* CsHgAsO4 (P21/m): r²SCAN with spin–orbit coupling valence spin splitting 0.00 meV, valence spin splitting coefficient α 0.00 eV Å, conduction spin splitting 0.00 meV, conduction spin splitting coefficient α 0.00 eV Å
* AgBi<sub>2</sub>InSe<sub>5</sub> (Cmc2<sub>1</sub>): r²SCAN with spin–orbit coupling valence spin splitting 0.00 meV, conduction spin splitting 110 meV, conduction spin splitting coefficient α 1.3 eV Å
* Na<sub>2</sub>LaBiO<sub>4</sub> (P2/m): r²SCAN with spin–orbit coupling valence spin splitting 0.00 meV, valence spin splitting coefficient α 0.00 eV Å, conduction spin splitting 0.00 meV, conduction spin splitting coefficient α 0.00 eV Å
* C<sub>4</sub>N<sub>4</sub>Te (P2<sub>1</sub>2<sub>1</sub>2<sub>1</sub>): r²SCAN with spin–orbit coupling valence spin splitting 2 meV, conduction spin splitting 0.00 meV